First-principles data

According to rev-vdW-DF2, the reaction Mo(CH2CHCH2)Cp(CO)2* → Mo(CH2CHCH2)Cp(CO)* + CO* on Mo(321) precovered with 1.8 CH2CHCH2 per nm² (1.67 nm² cell) (remark: the layer rearranges into a higher form than its reference, and a lower one may exist; the search may have missed a lower arrangement of the layer) has a d(Mo–C) at the transition state for the bond being cleaved of 3.22 Å, a magnitude of the imaginary frequency at the transition state in the rigid-slab approximation of 120 1/cm, a total net Bader charge of the adsorbed species in the TS geometry of -3.13 e and a ΔZPE‡ (forward) of 0.00 eV.